DFT results

r2SCAN gives orthorhombic LaDySi (space group No. 62) (remark: 4f levels left out) a computed band gap of 0.00 eV.
r²SCAN+rVV10 gives tetragonal ZrSiSb (space group No. 129) a computed band gap of 0.00 eV.
HSE06 predicts that orthorhombic Ba2BiInSe5 (space group No. 36) has a computed band gap of 1.79 eV. In the lab, Ba2BiInSe5 (Cmc21) shows a band gap of 1.4 eV.
r2SCAN gives tetragonal TaW6Mo2As (space group No. 129) a computed band gap of 0.00 eV.
HSE06 gives IrB3S3 (space group Cmc21) a computed band gap of 3.34 eV.
r2SCAN gives monoclinic CaBi2ZrO6 (space group No. 14) a computed band gap of 3.38 eV.
LDA gives orthorhombic ZrAsP (space group No. 62) a computed band gap of 0.00 eV.
HSE06 predicts that orthorhombic PbZr3Si4O16 (space group No. 21) has a computed band gap of 3.91 eV.
HSE06 gives monoclinic K3BS3 (space group No. 14) a computed band gap of 3.72 eV.
r2SCAN predicts that cubic Ba2YFeO6 (space group No. 225) has a computed band gap of 1.07 eV.
r2SCAN predicts that NaVO3·H2O (space group Pna21) has a computed band gap of 3.42 eV.
HSE06+D3 gives rhombohedral Cs2Mg(CO3)2 (space group No. 166) a computed band gap of 6.01 eV.
r2SCAN gives TlCuF3 (space group I4/mcm) a computed band gap of 1.61 eV.
HSE06 gives monoclinic InCrO4Cl (space group No. 12) a computed band gap of 3.53 eV.
evGW0 predicts that rhombohedral KIO3 has a computed band gap of 4.98 eV. When KIO3 (P1) is measured, the optical gap is 4.02 eV (single crystal, 298 K, optical absorption edge).
HSE06 predicts that orthorhombic ordered Sn0.5Ge0.5S (space group No. 36) has a computed band gap of 1.15 eV.